Simulation summary

r2SCAN+U predicts that Cd1 Ni2 O3 in P$\bar{3}$m1, no. 164 has a ρ of 7.42 g cm⁻³ and a decomposition energy (negative if stable) of 58 meV/atom. DFT-HSE06 gives O12 Sc1 Y7 in I2$_{1}$2$_{1}$2$_{1}$, no. 24 a calculated electronic band gap of 5.69 eV. r2SCAN+U predicts that Fe4 K2 O7 in P$\bar{3}$1m, no. 162 has a pressure increase per kelvin at constant volume and 300 K from r2SCAN+U of 3.39 MPa/K. r2SCAN+U predicts that Li1 Mn1 Ni1 O4 in P$\bar{1}$, no. 2 has a V/N of 9.8 Å³ per atom. DFT-HSE06 gives Rb4Ra2SnAs4 in Cc a calculated direct gap E$_{g}$^dir of 1.01 eV and a calculated energy gap including spin-orbit interaction of 0.98 eV. DFT-r2SCAN predicts that triuranium disilicide in P4/mbm, no. 127 has a ρ of 11.69 g cm⁻³, a cohesive energy of 5.42 eV atom⁻¹ and a D(E$_{F}$) of 1.19 per eV per atom. Experimentally, U3Si2 (P4/mbm) has a density of 12.2 g/cm³ (ε, tetragonal). r2SCAN+rVV10 predicts that La1 Na5 Se4 in I$\bar{4}$2d, no. 122 has a total magnetic moment per atom of 0.00 μB per atom. the Wannier-Mott model (on r2SCAN's masses and permittivity) predicts that Al1 La2 N1 O3 in I4mm, no. 107 has a calculated E$_{b}$ of the optical-gap exciton of 0.14 eV.